AgGaSe4Zn2 (space group I-42m) / r2SCANh / static k value: 10
O9Sc4V2 (space group P-3c1) / r2SCAN+U, with HSE06's ε∞ / static k value: 25